{"compound": "Sn2PtSe6", "space_group": "P-31m", "method": "r²SCAN+rVV10", "volume per atom [Å³/atom]": 25.3}
{"compound": "BaIn₄Sb₂", "space_group": "C2/m, no. 12", "method": "PET-MAD-S 1.6 (machine-learned potential)", "arithmetic mean of the Voigt and Reuss shear moduli [GPa]": 13.76, "E_VRH [GPa]": 35.34, "Hill-averaged Poisson ratio": 0.284, "polycrystalline longitudinal sound velocity [km s⁻¹]": 2.674, "transverse elastic wave velocity in the polycrystal [km s⁻¹]": 1.467, "elastic Debye temperature θD [K]": 154.7}
{"compound": "PtAl₄Si", "space_group": "R3̄m, no. 166", "method": "MACE-MPA-0 (machine-learned potential)", "lowest q = 0 optical phonon frequency ν_opt (minus sign if imaginary) [cm⁻¹]": 91.93}
{"compound": "HfTiMnRh", "space_group": "P4mm, no. 99", "method": "HSE06 hybrid DFT", "density of states N(E) averaged over approximately EF ± 0.2 eV [states/eV per atom]": 0.143}
{"compound": "InGa2Te3", "space_group": "Cm", "method": "rVV10", "remark": "doubtful: the gap is so narrow that the bands may be inverted", "effective mass of electrons [m0]": 0.09}
{"compound": "CsCeCdSe3", "space_group": "Cmcm", "system": "Ba substituting for Cs, 1 in 6", "method": "DFT (PBEsol)", "remark": "doubtful: the moment doesn't fit the electron count, so bands are partly filled on this k-mesh", "total magnetic moment per cell [μB]": 6.75, "maximum local spin moment [μB]": 1.042}
{"compound": "(112̄0)-oriented Cd₄HgS₂Se₃ surface", "space_group": "R3m, no. 160", "system": "6.4 Å thick film", "method": "PET-MAD-S 1.6+D3(BJ) (machine-learned potential)", "surface energy σ [J m-2]": 0.51}
{"compound": "MgTi4N5", "space_group": "Immm", "method": "DFT (PBEsol)", "density of states N(E) averaged over approximately EF ± 0.2 eV [states/eV per atom]": 0.313}
{"compound": "1T-CaI₂", "expt.": "a = 4.489, c = 6.974 Å, density = 3956 kg/m³ (298 K)", "method": "HSE06+D3", "a [Å]": 4.518, "cell length c [Å]": 7.162, "density [g cm⁻³]": 3.855, "average nearest-neighbor distance [Å]": 3.144, "mean interlayer distance [Å]": 7.162}
{"compound": "(0 0 1)-oriented YRh₂Zn₄ surface", "space_group": "P4₂/mnm, no. 136", "system": "10.3 Å thick film", "method": "r2SCAN meta-GGA", "surface energy σ [J m-2]": 1.40}
{"compound": "lithium niobite (LiNbO₂)", "system": "substitutional cadmium on the niobium site (CdNb), 1-in-8 replacement", "method": "vdW-DF2", "remark": "doubtful: it includes the strain energy of another functional's geometry", "substitution energy [eV]": 5.81}
{"compound": "Sc6Bi2SbSe3", "space_group": "C2/m", "method": "r²SCAN+D3(BJ)+SOC", "ΔHf [eV per atom]": -1.39}
{"compound": "Ta16Ru2C9", "space_group": "C2/m", "system": "close pair", "method": "r2SCAN meta-GGA", "shortest Ru–Ru distance [Å]": 3.100}
{"compound": "inverse Heusler Fe₂CoGe", "system": "substitutional zirconium on the cobalt site (ZrCo), 1-in-8 replacement", "method": "r2SCAN meta-GGA", "density of states N(E) averaged over approximately EF ± 0.4 eV [states/eV per atom]": 0.595, "spin polarisation near the Fermi level [%]": -37.80, "maximum local spin moment [μB]": 2.943}
{"compound": "(112̄0)-oriented Ru₃CuAl₂ surface", "space_group": "P3̄m1, no. 164", "system": "8.4 Å thick film", "method": "SevenNet-0 (machine-learned potential)", "surface energy σ [J m-2]": 1.83}
{"compound": "(1 1 0)-oriented MgTiAu₄ surface", "space_group": "P4/mmm, no. 123", "system": "9.6 Å thick film", "method": "DFT (PBEsol)", "electron work function [eV]": 4.51}
{"compound": "(112̄0)-oriented Fe₅Co surface", "space_group": "P3̄m1, no. 164", "system": "4.0 Å thick film", "method": "HSE12s", "remark": "doubtful: it includes the strain energy of another functional's geometry", "surface energy σ [J m-2]": 1.98}
{"compound": "(101̄0)-oriented Nb₂V₃Fe surface", "space_group": "P6₃/mmc, no. 194", "system": "12.9 Å thick film", "method": "DFT (PBEsol)", "theoretical band-gap energy [eV]": 0.00}
{"compound": "hexagonal CdSe", "system": "substitutional zinc on the cadmium site (ZnCd), with 6.25% zinc", "expt.": "undoped CdSe (hexagonal, P63mc): band gap = 1.74 eV", "method": "DD-RSH-CAM", "remark": "doubtful: differences from other cells or methods may come from unequal k-meshes, smearings or other settings", "theoretical largest energy gap near the Fermi level [eV]": 1.989, "theoretical energy separation between the highest filled and lowest empty states [eV]": 1.989}
{"compound": "Fe₂Mn", "space_group": "P3̄m1, no. 164", "method": "PET-OMat-S (machine-learned potential)", "volume per atom [Å³/atom]": 11.2}
{"compound": "(0001)-oriented Fe₂Co₃ surface", "space_group": "R3̄m, no. 166", "system": "10.1 Å thick film", "method": "DFT (PBEsol)", "remark": "not the ground state", "surface energy σ [J m-2]": 2.72}
{"compound": "VGe2O6", "space_group": "C2/c", "system": "(001) surface, 10.4 Å film", "method": "HSE06 hybrid DFT", "magnetization M [μB/atom]": 0.11}
{"compound": "body-centered cubic Na", "system": "neutral carbon at an interstitial site (Cᵢ), calculated in a cell of 32 atoms", "method": "r2SCAN meta-GGA", "maximum atomic displacement in the host lattice [Å]": 0.496}
{"compound": "(0 1 0)-oriented ordered InP₀.₅Sb₀.₅ surface", "space_group": "Cm, no. 8", "system": "10.9 Å thick film", "method": "vdW-DF3-opt1", "remark": "doubtful: it includes the strain energy of another functional's geometry", "surface energy σ [J m-2]": 0.57}